First-principles data

r2SCAN+rVV10 predicts that MoCdTeO₆ (2L) (remark: this method failed a lab check: normal stiffness) has a normal stiffness Kn of 117 GPa/nm.
r2SCAN+rVV10 gives La₂PBr₂ (2L) (remark: this method failed a lab check: normal stiffness) a normal stiffness Kn of 33.4 GPa/nm.
r2SCAN+rVV10 predicts that NbCoTe₂ (2L) has a normal stiffness Kn of 54.6 GPa/nm, a shear stiffness of 13.3 GPa/nm and a vdW gap between facing atomic planes of 2.74 Å.
r2SCAN+rVV10 predicts that CoNiSe₄ (2L) has a normal stiffness Kn of 127 GPa/nm, a shear stiffness of 21.9 GPa/nm and a vdW gap between facing atomic planes of 2.60 Å.
r2SCAN+rVV10 gives bilayer TiTeS a normal stiffness Kn of 58.4 GPa/nm, a shear stiffness of 17.0 GPa/nm and a vdW gap between facing atomic planes of 3.25 Å.
r2SCAN+rVV10 predicts that bilayer NbNi2Te3 has a normal stiffness Kn of 55.3 GPa/nm, a shear stiffness of 14.6 GPa/nm and a vdW gap between facing atomic planes of 3.12 Å.
r2SCAN+rVV10 predicts that Cu₂Cl(OH)₃ (2L) (remark: this method failed a lab check: normal stiffness) has a normal stiffness Kn of 137 GPa/nm.
r2SCAN+rVV10 predicts that AlSiSe₃ (2L) has a normal stiffness Kn of 47.3 GPa/nm, a shear stiffness of 8.79 GPa/nm and a vdW gap between facing atomic planes of 3.43 Å.
r2SCAN+rVV10 gives HfTiTe₄ (2L) a normal stiffness Kn of 54.6 GPa/nm, a shear stiffness of 21.3 GPa/nm and a vdW gap between facing atomic planes of 3.22 Å.
r2SCAN+rVV10 gives Pd₂SbTe₂ (2L) a normal stiffness Kn of 116 GPa/nm, a shear stiffness of 52.8 GPa/nm and a vdW gap between facing atomic planes of 2.47 Å.
r2SCAN+rVV10 gives Zr₅P₂S₄ (2L) a normal stiffness Kn of 57.5 GPa/nm, a shear stiffness of 16.3 GPa/nm and a vdW gap between facing atomic planes of 2.93 Å.
r2SCAN+rVV10 predicts that NiTe₂ (2L) has a normal stiffness Kn of 94.1 GPa/nm, a shear stiffness of 12.7 GPa/nm and a vdW gap between facing atomic planes of 2.77 Å.
r2SCAN+rVV10 gives FePS₃ (2L) a normal stiffness Kn of 57.3 GPa/nm, a shear stiffness of 13.2 GPa/nm and a vdW gap between facing atomic planes of 3.27 Å.
r2SCAN+rVV10 predicts that InSb₂Se₄Br (2L) (remark: this method failed a lab check: normal stiffness) has a normal stiffness Kn of 76.3 GPa/nm.
r2SCAN+rVV10 predicts that bilayer Ni2SbSe2 has a normal stiffness Kn of 83.1 GPa/nm, a shear stiffness of 28.4 GPa/nm and a vdW gap between facing atomic planes of 2.66 Å.
r2SCAN+rVV10 gives BaSb₂F₁₂ (2L) (remark: this method failed a lab check: normal stiffness) a normal stiffness Kn of 55.6 GPa/nm.
r2SCAN+rVV10 predicts that LuBiTe₃ (2L) has a normal stiffness Kn of 36.2 GPa/nm, a shear stiffness of 12.1 GPa/nm and a vdW gap between facing atomic planes of 3.26 Å.
r2SCAN+rVV10 predicts that bilayer B2S2O9 (remark: this method failed a lab check: normal stiffness) has a normal stiffness Kn of 42.7 GPa/nm.
r2SCAN+rVV10 predicts that TaRuSe₄ (2L) has a normal stiffness Kn of 58.5 GPa/nm, a shear stiffness of 20.6 GPa/nm and a vdW gap between facing atomic planes of 2.65 Å.
r2SCAN+rVV10 gives AgAlP₂Se₆ (2L) a normal stiffness Kn of 47.9 GPa/nm, a shear stiffness of 10.4 GPa/nm and a vdW gap between facing atomic planes of 3.35 Å.
r2SCAN+rVV10 predicts that bilayer Sb (remark: this method failed a lab check: normal stiffness) has a normal stiffness Kn of 74.5 GPa/nm.
r2SCAN+rVV10 gives TcTe₂ (2L) a normal stiffness Kn of 48.4 GPa/nm, a shear stiffness of 14.4 GPa/nm and a vdW gap between facing atomic planes of 2.93 Å.
r2SCAN+rVV10 predicts that HfZrS₆ (2L) has a normal stiffness Kn of 63.5 GPa/nm, a shear stiffness of 19.0 GPa/nm and a vdW gap between facing atomic planes of 3.03 Å.
r2SCAN+rVV10 predicts that CdC₄N₂H₄Cl₂ (2L) (remark: this method failed a lab check: normal stiffness) has a normal stiffness Kn of 60.2 GPa/nm.
r2SCAN+rVV10 predicts that bilayer MgMoTeO6 (remark: this method failed a lab check: normal stiffness) has a normal stiffness Kn of 111 GPa/nm.
r2SCAN+rVV10 gives AgC₂N₂H₂S₂Cl (2L) (remark: this method failed a lab check: normal stiffness) a normal stiffness Kn of 43.7 GPa/nm.
r2SCAN+rVV10 gives NiPSe₃ (2L) a normal stiffness Kn of 52.5 GPa/nm, a shear stiffness of 11.6 GPa/nm and a vdW gap between facing atomic planes of 3.43 Å.
r2SCAN+rVV10 predicts that Ca(OH)₂ (2L) (remark: this method failed a lab check: normal stiffness) has a normal stiffness Kn of 118 GPa/nm.
r2SCAN+rVV10 gives MnSb₂F₁₂ (2L) (remark: this method failed a lab check: normal stiffness) a normal stiffness Kn of 57.4 GPa/nm.
r2SCAN+rVV10 predicts that ZrTe₃ (2L) has a normal stiffness Kn of 53.6 GPa/nm, a shear stiffness of 13.7 GPa/nm and a vdW gap between facing atomic planes of 3.31 Å.
r2SCAN+rVV10 predicts that NiO₂ (2L) (remark: this method failed a lab check: normal stiffness) has a normal stiffness Kn of 97.7 GPa/nm.
r2SCAN+rVV10 predicts that NbOsSe₄ (2L) has a normal stiffness Kn of 58.7 GPa/nm, a shear stiffness of 20.9 GPa/nm and a vdW gap between facing atomic planes of 2.67 Å.